Computed values

formula & space group & system & theory & result \\
\hline
RuRh2Pt & I4/mmm & (100) surface, 9.5 Å film & r2SCAN+SOC & electronic DOS in a window of about ±0.2 eV centered on the Fermi energy 1.298 states/eV per atom \\
C2NZr6 & #136 & (100) surface, film thickness 10.8 Å & HISS & calculated band-gap energy 0.00 eV \\
HgS3Zn2 & #8 & arsenic dopant on a sulfur site (As_S) (next to 2 Hg and 2 Zn), 1 out of 15 & GAM & total spin magnetic moment of the cell 0.999 Bohr magnetons; largest on-site spin moment 0.218 Bohr magnetons \\
Co4Sb2Sc & #136 & (100) surface, film thickness 10.9 Å & LDA & work function Φ 4.74 eV \\